Simulation summary

hcp Ag(0001) surface, film 21.1 angstroms in thickness / SCC-DFTB (tight binding) / specific surface energy: 1.06 J/m² [experiment: Ag (Fm-3m): mean surface energy = 1.14 J/m²]
CdInAlO₄ (R3m, No. 160), neutral aluminum vacancy (V_Al), 28-atom host supercell, chemical potentials taken from the elemental phases / MACE-MPA-0 (machine-learned potential) / formation enthalpy: 11.01 eV
InGa₂AlO₆ (R3, No. 146), neutral oxygen vacancy (V_O) (site 2 of 2), calculated in a cell of 40 atoms / PBEsol / mean radial shift ⟨Δr⟩ of the defect's first neighbours (negative if inward): -0.047 Å / max. displacement of host atoms: 0.374 Å
Ta₆CN₂ (P312, No. 149), neutral interstitial oxygen (Oᵢ), 27-atom host supercell, chemical potentials taken from the elemental phases / vdW-DF (remark: doubtful: it includes the strain energy of another functional's geometry) / formation enthalpy: -1.56 eV
TiSnS4 (C2/m), sheet, 1 layer / LDA / average DOS within approximately ±0.2 eV of the Fermi level: 0.188 states/eV per atom
WMoTe₄ (Cm, No. 8) / rev-vdW-DF2 (remark: doubtful) / effective mass of electrons: 0.51 m0
PtNiAl2 (Pmn21) / LDA / average DOS within approximately ±0.2 eV of the Fermi level: 0.351 states/eV per atom
simple cubic Ge (Pm-3m), neutral Ge vacancy, 32-atom cell / PBEsol / average DOS within approximately ±0.4 eV of the Fermi level: 0.445 states/eV per atom
PbSnI₄ (P2/m, No. 10) / PBE+D3(BJ) / formation energy per atom: -0.89 eV per atom
TaW2C3 (P-6m2), neutral W vacancy, 24-atom cell, from the pure elements / PET-OMat-S (machine-learned potential) / formation enthalpy: 6.64 eV
Li₂AgAl(110) surface (F4̄3m, No. 216), film 11.0 angstroms in thickness / PBE+D4 (remark: doubtful: it includes the strain energy of another functional's geometry) / specific surface energy: 1.07 J/m²
B2 ScRu(110) surface (Pm3̄m, No. 221), film 9.1 angstroms in thickness / PW91 / work function φ: 4.05 eV
GaAl₄Sb₅(100) surface (Imm2, No. 44), film 8.7 angstroms in thickness / PBEsol / mean nearest-neighbor separation: 2.654 Å / z_max − z_min of the slab's atomic positions: 7.144 Å / minimum nearest-neighbour distance: 2.629 Å
TiTa3C3 (R3m), (11-20) surface, 4.6 Å film / LDA / specific surface energy: 3.86 J/m²
Ge2SnN4 (Pm) / MS2 (remark: doubtful: it includes the strain energy of another functional's geometry) / formation energy per atom: 0.08 eV per atom
HfWO₄(010) surface (Cmmm, No. 65), film 10.5 angstroms in thickness / PBE / work function φ: 3.36 eV